Computed values

With HSE06, we obtain for tetragonal cadmium germanium nitride (CdGeN2) [I-42d] a calculated energy band gap of 2.04 eV.
With PET-OMAD-S (machine-learned potential), we obtain for hexagonal Zr4AlC2As [P-6m2] an average volume per atom of 16.5 Å³/atom.
With r²SCAN, we obtain for monoclinic BaSrSn2S4 [P2/m] an average volume per atom of 27.8 Å³/atom.
With r2SCAN+D3(BJ), we obtain for monoclinic Rb2Zn2OSe2 [C2/m] (remark: without LO-TO splitting) a highest phonon wavenumber at q = 0 (without LO–TO splitting) of 660 1/cm.
Calculations on rhombohedral ordered Sr0.5Ca0.5Te [R-3m] with B3LYP yield a calculated energy band gap of 2.88 eV.
Calculations on Ba2CdWO6 [I4/m] (at 6 GPa) with DD-PBE0 yield a calculated energy band gap of 5.09 eV.
Calculations on orthorhombic MnFe3Al2 [Cmmm] with optB86b-vdW+SOC yield a density of states within about 0.4 eV of the Fermi energy of 1.099 states/eV per atom, a maximum site-projected spin moment of 1.613 μB and a maximum absolute local orbital moment of 0.006 μB.
With LAK, we obtain for SnSiP2 [I-42d] (remark: doubtful: it includes the strain energy of another functional's geometry) a formation energy per atom of 0.13 eV atom⁻¹.
Calculations on tetragonal KCd2InSe4 [I-42m] ((001) biaxial strain, ε = +2%) with HSE06 (remark: doubtful: it relaxed to a cell whose proportions differ from the given one's by over 8%) yield a calculated energy band gap of 1.54 eV.
With HSE06, we obtain for monoclinic Y6Ge3Se2S [C2/m] a calculated energy band gap of 0.00 eV.
Calculations on rhombohedral TaW6 [R-3m] with GFN1-xTB (tight binding) yield an elastic constant C44 of 129.1 GPa, a Voigt-Reuss-Hill Poisson ratio ν_VRH of 0.296, a longitudinal wave velocity of the polycrystalline aggregate of 5.333 km/s, a S-wave velocity of the polycrystalline material of 2.868 km/s and a Debye characteristic temperature from elastic data of 373.7 K.
With HSEsol, we obtain for La4Mg3Ga [R-3m] (+3% uniaxial strain along [1-100], other dimensions held) a density of states within about 0.2 eV of the Fermi energy of 0.895 states/eV per atom, an E(ε) − E(0) of 6.382 meV/atom and a uniaxial stress (+ tensile, − compressive) of 2.235 GPa.
With r²SCAN, we obtain for K2AgIrCl6 [P-3m1] a lowest optical phonon frequency at Γ (imaginary shown as negative) of -28.64 1/cm.
Calculations on CsTlTaSI5 [Imm2] with r2SCAN+rVV10+SOC (remark: doubtful) yield a CBM effective mass of 0.85 m_e.
Calculations on tetragonal TaMoGa [I4mm] with vdW-DF3-opt2 yield a formation energy per atom of -0.16 eV atom⁻¹.
With SOGGA, we obtain for monoclinic Sr2PdPtAs2 [Pc] a density of states within about 0.4 eV of the Fermi energy of 0.408 states/eV per atom.
With r²SCAN, we obtain for tetragonal Al5Y [P4/mmm] an average volume per atom of 18.9 Å³/atom.
Calculations on trigonal Be2PbZnTe4 [P3m1] (lattice fixed to that of Be2HgZnTe4) with PBEsol (remark: without LO-TO splitting) yield a highest phonon wavenumber at q = 0 (without LO–TO splitting) of 482 1/cm.
Calculations on orthorhombic La3Bi2Te [Immm] with r²SCAN yield an average volume per atom of 36.1 Å³/atom.
Calculations on Cu3Au-type Pt3Cd with r²SCAN (remark: doubtful) yield an average vF of 4.201 10⁵ m/s.
Calculations on tetragonal ordered Mg0.5Cd0.5O [I-42d] with mBJ (remark: doubtful) yield a direction-averaged hole mass mh (harmonic mean) of 2.355 m_e.
With rVV10, we obtain for trigonal Bi4P2S3 [P-3m1] a compression modulus of 46 GPa.
With PBEsol, we obtain for tetragonal Nb2Mo3 [I4/mmm] a density of states within about 0.2 eV of the Fermi energy of 0.537 states/eV per atom, a Hill-averaged shear modulus GH of 96.16 GPa, a Hill Young's modulus EH of 254.6 GPa, an elastic constant C11 of 430.1 GPa, an elastic constant C12 of 146.1 GPa and an elastic constant C13 of 148.9 GPa.
With MACE-MPA-0 (machine-learned potential), we obtain for Ag2CdSe4 [I41/a] (at 8 GPa) (remark: without LO-TO splitting) a highest phonon wavenumber at q = 0 (without LO–TO splitting) of 209 1/cm.
With PBEsol, we obtain for orthorhombic ScFeO3 [Amm2] (remark: not the ground state; without LO-TO splitting) a highest phonon wavenumber at q = 0 (without LO–TO splitting) of 649 1/cm.
Calculations on tetragonal HfNb2N [P4/nmm] with r²SCAN yield a lowest optical phonon frequency at Γ (imaginary shown as negative) of 70.04 1/cm.
With LDA, we obtain for orthorhombic Ru2CuAl [Pmmm] a density of states within about 0.2 eV of the Fermi energy of 1.297 states/eV per atom and an average vF of 3.395 10⁵ m/s.
With PBEsol, we obtain for rhombohedral Ba2CoGa [R3m] (remark: without LO-TO splitting) a highest phonon wavenumber at q = 0 (without LO–TO splitting) of 201 1/cm.
Calculations on trigonal InGa5As6 [P3m1] with PBEsol yield an elastic constant C44 of 30.86 GPa, a Voigt-Reuss-Hill Poisson ratio ν_VRH of 0.258, a theoretical Vickers hardness (Hv, empirical model) of 5.690 GPa, a longitudinal wave velocity of the polycrystalline aggregate of 4.639 km/s, a S-wave velocity of the polycrystalline material of 2.651 km/s and a Debye characteristic temperature from elastic data of 305.9 K.
Calculations on monoclinic K3La2TbS6 [C2/m] with HSE06 (remark: doubtful: it includes the strain energy of another functional's geometry) yield a mixing energy relative to KTbS2 and KLaS2 in the R-3m structure of 4.634 meV/atom.
With PBEsol, we obtain for tetragonal NaMg2AlS4 [I-42m] a Hill-averaged shear modulus GH of 13.97 GPa, a Hill Young's modulus EH of 38.00 GPa, an elastic constant C11 of 82.13 GPa, an elastic constant C12 of 41.53 GPa and an elastic constant C13 of 44.98 GPa.
With LDA, we obtain for orthorhombic LiHTe [Ama2] (remark: doubtful) a CBM effective mass of 0.43 m_e.